First-principles data

crystal & space group & method & μ_w (n-type) [cm2/V·s] & electron mobility along [001] (tetragonal) or [0001] (trigonal or hexagonal) [cm2/V·s] \\
\hline
Si2BP & I-42d & PBEsol, with HSE06's band energies & 470 & 160 \\